First-principles data

- Mg2PdO4 (001) [P4_122]: r2SCAN+rVV10 surface energy 1.81 J/m2